First-principles data

Compound; Symmetry; System; Method; Remark; Result
reconstructed OH-terminated amorphous InGaZnO4 after addition of HF at 6.9 per nm²; -; recoil ejection of GaF2 from the surface, single trajectory, recoil energy 11.92 eV, whole GaF2 group kicked along the outward surface normal, 2 Ga–O bonds to the surface, group's Ga atom 1.08 Å below the topmost atom, 1.16 nm² cell, 0 K; r²SCAN molecular dynamics; a learned potential made the glass; "atomic-sphere magnetic moment of the GaF2 group at t = 11.8 fs 0.00 Bohr magnetons; atomic-sphere magnetic moment of the GaF2 group at t = 23.8 fs 0.00 Bohr magnetons; atomic-sphere magnetic moment of the GaF2 group at t = 38.8 fs 0.00 Bohr magnetons; atomic-sphere magnetic moment of the GaF2 group at t = 56.8 fs 0.00 Bohr magnetons; atomic-sphere magnetic moment of the GaF2 group at t = 82.3 fs 0.00 Bohr magnetons; atomic-sphere magnetic moment of the GaF2 group at t = 113.8 fs 0.51 Bohr magnetons"
H_i in amorphous SnO2; -; averaged over samples; HSE06; "a learned potential made the glass; the activation energy is too high, to judge by measurements on In-Ga-Zn oxides"; macroscopic migration barrier, highest saddle on the easiest long-range path minus deepest-site energy, q = +1 1.32 eV
aluminum nitride; -; Al-site Ca adjacent to Al-site Ca, charge -1, spin 1/2, about Cs symmetry, nucleus: Al with 4 N at 1.84 to 1.89 Å, 1.84 Å from the atom with the most spin, mean of 2 alike; HSE06; the isotropic part lacks core polarization; "isotropic component of the aluminum-27 hyperfine interaction -28.9 MHz; ²⁷Al dipolar hyperfine coupling b (A_∥ = a_iso + 2b) 0.96 MHz"
one P atom on free-standing monolayer 1H-MoS2 with O in place of one S of the upper face; -; -; r²SCAN+rVV10; "bonds of the sheet break open; a trap on the path costs more to leave; the atom probably desorbs more easily than it passes"; zero-point correction to the barrier to pass through the sheet from where it lands (from above) 0.00 eV
Pca2_1 ZrO2 (011) slab in vacuum (8 cation layers); -; polar c axis, -3% in-plane biaxial strain, unpassivated; one-shot HSE06 on r²SCAN+rVV10 orbitals and geometries; "not checked against measurements; it may have no barrier to the lower form; only metastable; the k-mesh can miss a band edge"; "electron affinity of the P+ face measured from the bulk E_C 1.56 eV; bulk-based EA of the negatively polarized surface 2.84 eV"
a-In-Zn-O (cation ratio In:Zn = 1:5); -; "O atom (bonded to 1 In and 3 Zn; 3.26 Å from the defect) at an O vacancy holding two H (charge +2; as one H on metal and a hydroxyl; the missing O was bonded to 4 Zn; nearest metals Zn at 1.9 Å, Zn at 2.0 Å, Zn at 2.2 Å, Zn at 2.4 Å and Zn at 2.7 Å)"; r²SCAN; "not checked against measurements; a learned potential made the glass; without the cell's charged background, about 0.2 eV higher per unit of positive charge; with the core hole its sign may differ"; "ΔE_B(O 1s, initial state) with respect to the pristine-film O average 0.31 eV; initial-state chemical shift of the O 1s XPS binding energy from the same atom's defect-free value 0.10 eV"
amorphous InGaZnO_x (In/Ga/Zn molar ratio 3/2/1); -; "O atom (bonded to 2 In and 1 Ga; 3.98 Å from the defect) at interstitial H (charge -1; as H on metal; nearest metals In at 1.8 Å, Ga at 2.5 Å, Zn at 2.7 Å, In at 3.0 Å and Ga at 3.1 Å)"; r²SCAN; "not checked against measurements; a learned potential made the glass; usually not the lowest form at this charge; without the cell's charged background, about 0.2 eV higher per unit of positive charge; with the core hole its sign may differ"; "ΔE_B(O 1s, initial state) with respect to the pristine-film O average -0.28 eV; initial-state chemical shift of the O 1s XPS binding energy from the same atom's defect-free value -0.08 eV"
silicon; -; Ag on a lattice site adjacent to interstitial H, charge 0, spin 1, about C3v symmetry, nucleus: Si with 1 H at 1.49 Å and 3 Si at 2.33 Å, 4.29 Å from the atom with the most spin; DD-PBE0 on HSE06 geometries; "not fully relaxed; the isotropic part lacks core polarization"; "²⁹Si a_iso 2.69 MHz; axial spin-dipolar term b of the ²⁹Si A-tensor (A∥ = a_iso + 2b) 0.32 MHz"
SiH3SiH2SiH2 on Ru/Si-terminated CsCl-type RuSi(110) precovered with 14.4 Si atoms per square nanometre; -; A = 0.97 nm²; rev-vdW-DF2; "this method missed its lab check on clean surfaces; the surface itself rearranges"; formation energy with SiH4(g) and H2(g) as reference states -0.57 eV
a Ga vacancy near the interface of SiO2 on GaN(1-100); -; 0.6 Å into the GaN from interface 2, at a site bonded to 3 N + 1 O; HSE06; "one site in one model; a metastable level; includes a wider rearrangement of the stack; the carrier is trapped on other atoms nearby; not converged with the cell's size; this method missed its lab check; includes rebonding"; "position of the vertical +3 → +2 level above the top of the valence band of GaN 2.50 eV; structural relaxation energy after vertical charging, q = +3 to q = +2 1.41 eV; position of the vertical +2 → +3 level above the top of the valence band of GaN -0.14 eV; structural relaxation energy after vertical charging, q = +2 to q = +3 1.23 eV; mass-weighted distortion ΔQ (+3/+2) 17.4 amu^½ Å"
rutile germania; P4_2/mnm; Ge-site Ir, charge +1, spin 1, about D2h symmetry, nucleus: Ge with 6 O at 1.85 to 1.92 Å, 2.94 Å from the atom with the most spin, mean of 2 alike; DD-PBE0 on HSE06 geometries; -; "⁷³Ge NQCC (eQV_zz/h) 21.0 MHz; spin density integrated over the atom's Voronoi cell -0.003 electrons"
amorphous SiO2 with one OH group to six Si (modelled as Si36O75H6); -; reaction Si-OH + HBr → Si-Br + H2O of one molecule with one Si-OH bond, at one 1.61 Å bond picked as typical, with the attacked Si bonded to 4 O, and the leaving O to 1 H and 1 Si at an angle of 125° to the bond; PBE0-D3(BJ) on r²SCAN+rVV10 geometries; "the glass is a bond-switching model; a higher saddle may lie on the way"; theoretical electronic gap of the cell at k = 0 in the transition state (TS) 6.20 eV
amorphous HfO2 with 6.7 OH per nm²; -; "Cl atom (bonded to Ga; accepting an H bond from O; one of 2 alike) of intact adsorbed GaCl3, coverage 0.84 per nm²"; r²SCAN ΔSCF on r²SCAN+rVV10 geometries; "its lab check passed, but had no case like this; one small patch, and a learned potential made the glass; a bond of the surface opens"; binding energy E_b of the chlorine 2p3/2 level with respect to the vacuum level of the surface without adsorbates (calibrated to one measured line) 204.06 eV
supported In_3 cluster on SiC(0001) (4H polytype, one terminal H on every top Si site); -; most stable configuration found, no reaction with the surface; PBEsol; the same calculation in r2SCAN+rVV10 missed its lab check; "cluster binding energy per atom vs. separated adatoms on the surface (positive = bound) 0.70 eV; reaction energy for cluster(N) → cluster(N−1) + isolated adatom, all adsorbed 1.13 eV; cluster binding energy per atom with respect to atoms in vacuum (> 0 if bound) 1.19 eV"
amorphous Ga-Zn oxide (Ga:Zn = 1:2); -; "O atom (bonded to 1 Ga and 2 Zn; 3.08 Å from the defect) at interstitial H (charge -1; as H on metal; nearest metals Zn at 1.6 Å, Zn at 1.6 Å, Ga at 3.0 Å, Zn at 3.5 Å and Zn at 3.6 Å)"; HSE06 on r²SCAN geometries; "such values missed their lab check; a learned potential made the glass; usually not the lowest form at this charge; includes a lasting rearrangement of the glass"; ¹⁷O C_Q 4.83 MHz
amorphous InGaZnO_x (In/Ga/Zn molar ratio 2/3/1); -; "Ga atom (neighbours O at 1.88, 1.91, 1.98 and 2.06 Å; H at 1.70 Å; nearest metal Ga at 3.25 Å; 1.7 Å from the defect) at interstitial H (charge -1; as H on metal; nearest metals Ga at 1.7 Å, In at 2.2 Å, Ga at 2.8 Å, Zn at 2.9 Å and In at 3.0 Å)"; LAK ΔSCF on r²SCAN geometries; "not checked against measurements; a learned potential made the glass; usually not the lowest form at this charge; includes a lasting rearrangement of the glass; without the cell's charged background, about 0.2 eV higher per unit of positive charge"; Ga 2p core-level binding energy shift relative to the Ga average in the defect-free film -0.17 eV
bixbyite In2O3; Ia-3; Mg on In's site next to a vacancy of In, on the In site with 6 O neighbours at a mean 2.18 Å and the In site with 6 O neighbours at a mean 2.19 Å, net spin 2 μB at charge 0 and 1 μB at charge -1; HSE06; "the host also self-traps holes; such energies were too low in their lab check"; E_em^vert (h⁺ capture, initial q = -1) 0.30 eV
hexagonal lanthana; P-3m1; La-site Hf adjacent to O-site N, charge 0, on the O site with 4 La at 2.37 to 2.45 Å, atom: N with 1 Hf at 1.96 Å and 3 La at 2.39 Å, part of the defect; HSE06 ΔSCF on r²SCAN geometries; such values missed their lab check; N 1s binding energy minus that of nitrogen substituting for oxygen in charge state -1 0.87 eV
diamond-cubic Ge; Fd-3m; Cd on Ge's site, at the measured lattice, charge -1, spin 1/2, about Cs symmetry, nucleus: Ge with 3 Ge at 2.42 to 2.43 Å and 1 Cd at 2.58 Å, with the most spin; HSE06; "probably depends on the cell's size; sensitive to the k-mesh; the isotropic part lacks core polarization"; "⁷³Ge Fermi contact hyperfine interaction -30.5 MHz; ⁷³Ge dipolar hyperfine constant T (A∥ = a_iso + 2T) -12.2 MHz"
GaN/Si3N4 heterostructure formed on the polar surfaces of GaN; -; "N atom (bonded to 1 N at 1.61 Å and 2 Si at 1.69 to 1.78 Å; 0.0 Å from the defect's centre; 3.6 Å into the amorphous Si3N4 from the interface at the Ga face (0001) of GaN) at an N dangling bond (backed by two Si) (charge +1; 3.6 Å into the amorphous Si3N4 from the interface at the Ga face (0001) of GaN) in a stack"; PBEsol ΔSCF on HSE06 geometries; "atoms' shifts narrowly missed their lab check; one small model of the interface; includes this model's interface dipole"; "N 1s BE shift (reference: mean line position inside defect-free GaN) 1.28 eV; nitrogen 1s chemical shift excluding final-state screening, referred to the average photoemission line inside the GaN without the defect 0.95 eV; final-state contribution to the N 1s binding-energy shift relative to the mean line inside defect-free GaN 0.33 eV"
product complex of the gas-phase protolysis Ti(N(CH3)2)4 + (CH3)3CNH2 → Ti((CH3)3CNH)(N(CH3)2)3 + HN(CH3)2; -; spin multiplicity 1; r²SCAN-D4//ωB97X-D3(BJ); not checked against measurements; ΔH(298 K) relative to separated reactants -23.5 kJ/mol
Ni(111) with 1.2 I per nm² on its terrace; -; etch step *Ni + *I → NiI(g) (the Ni is an adatom, and takes I from the terrace), 0.83 nm² cell; RPBE//r²SCAN+rVV10; "not checked against measurements; the open-shell product is less sure"; E_a,overall (largest rise from any state to a later one, incl. desorption) 2.56 eV
theta-Al2O3; C2/m; Ga on Al's site next to Hf on Al's site, charge 0, spin 1/2, on the Al site with 4 O at a mean 1.77 Å and the Al site with 6 O at a mean 1.93 Å, about C1 symmetry, nucleus: Al with 6 O at 1.80 to 2.01 Å, 4.42 Å from the atom with the most spin; PBEsol on HSE06 geometries; this charge is never the stable one; "²⁷Al C_Q -6.71 MHz; spin density integrated over the atom's Voronoi cell 0.009 electrons"
amorphous InGaZnO_x (In/Ga/Zn molar ratio 4/2/3); -; O atom (neighbours Zn at 1.96 Å (which has 4 O), In at 2.02 Å (5 O), In at 2.08 Å (5 O)), quenched structure 5, no defects, broadening of 1 eV, energy axis shifted so the ZnO peak matches experiment; r²SCAN with a full core hole; "not checked against measurements; a learned potential made the glass"; "cross section at the 1st of 4 maxima in the O K-edge NEXAFS spectrum 0.76 Mb; X-ray absorption cross-section σ at the 2nd of 4 O K-edge peaks 0.58 Mb; σ_abs at the 3rd of 4 O K-edge peaks 0.79 Mb; maximum cross-section of the 4th of 4 peaks in the O K-edge absorption spectrum 0.60 Mb"
Ag diffusion along the coincidence interface of Cu(111) with Ti(0001); -; matched at 4:3 surface cells, rotated by 30°, Ti strained by -0.6% and -0.6%; RPBE; "the same calculation in r2SCAN missed its lab check; an idealized interface; may depend on the cell's width"; "minimum activation energy over directions, referenced to bulk diffusion -0.30 eV; E_a,gb(min) − E_a,bulk + ΔE_seg -0.42 eV"
gaseous SbCl3(py)⁻; -; doublet, in loosely held pieces, anion of: trichloro(pyridine)antimony; ωB97X-D3(BJ); -; energy of zero-point vibrations 2.523 eV
amorphous InGaZnO_x (In/Ga/Zn molar ratio 10/1/1); -; "O atom (bonded to 4 In; 3.08 Å from the defect) at interstitial H (charge +1; as a hydroxyl; nearest metals In at 2.4 Å, In at 2.6 Å, In at 2.7 Å, In at 2.8 Å and In at 3.1 Å)"; LAK on r²SCAN geometries; "such values missed their lab check; a learned potential made the glass; the sign means little, as η is near 1"; ¹⁷O C_Q -2.25 MHz
clean Ru(0001); -; band of the antisymmetric C-H stretch of CH3 bonded to O (2 modes per cell) at the reacting site before the step OMe* → O* + CH3* (earlier: OMe is adsorbed alone), simulation cell of 1.0 nm²; r²SCAN+rVV10; not checked against measurements; IR band intensity per simulation cell (electric field along the surface normal) 0.0 km/mol
gallium nitride; -; Ga-site Sn adjacent to interstitial F, charge +1, spin 1/2, about C1 symmetry, nucleus: Ga with 4 N at 1.92 to 1.97 Å, 1.94 Å from the atom with the most spin; r²SCAN on HSE06 geometries; "the isotropic part lacks core polarization; in a test radical the isotropic part was over 25% off the all-electron value"; "A_iso(⁶⁹Ga) -76.0 MHz; axial hyperfine coupling constant b of ⁶⁹Ga (with A∥ = a + 2b) -2.39 MHz"
a-In-Ga-O (cation ratio In:Ga = 1:2); -; "O atom (bonded to 1 In and 2 Ga; 3.72 Å from the defect) at interstitial H (charge +1; as a hydroxyl; nearest metals Ga at 2.3 Å, Ga at 2.4 Å, In at 2.8 Å, Ga at 3.0 Å and Ga at 3.0 Å)"; r²SCAN; "such values missed their lab check; a learned potential made the glass"; "¹⁷O C_Q 4.76 MHz; EFG asymmetry parameter η 0.71"
HfZrO4; Pc; La on Hf's site next to Ta on Hf's site, polar orthorhombic phase, Hf and Zr in alternate (001) planes, charge -1, spin 1/2, about C1 symmetry, nucleus: Zr with 7 O at 2.04 to 2.26 Å, 3.45 Å from the atom with the most spin; PBEsol on HSE06 geometries; "hardly checked against measurements for such a metal; the isotropic part is numerically unsure by about 3 MHz; the isotropic part lacks core polarization"; ⁹¹Zr isotropic hyperfine coupling constant -6.99 MHz
aqueous Si-N bond rupture in the Si(OSiH3)3-NHSiH3 cluster model of Si oxynitride with H2F3⁻ as the etching species; -; 3 extra explicit H2O, [etchant] = 1 M, associative pathway; ωB97M-V/SMD//B3LYP-D4; this method missed its lab check; "ΔG_RC relative to isolated reactants (T = 25 °C) 25.9 kJ/mol; Gibbs free energy of the first transition state (Si-F bond formation and 2 H transfers) relative to the separated reactants at 25 °C 50.8 kJ/mol; Gibbs free energy at 25 °C of adduct intermediate Int1 referenced to the infinitely separated reactants 31.3 kJ/mol; Gibbs free energy change from the isolated reactants to the second transition state (hydrogen transfer) at 25 °C 44.7 kJ/mol; Gibbs free energy change from the separated reactants to the second intermediate, an adduct, at 25 °C -0.8 kJ/mol; Gibbs energy ΔG of the Si–N bond-breaking transition state TS3 at 25 °C referenced to infinitely separated reactants 12.1 kJ/mol"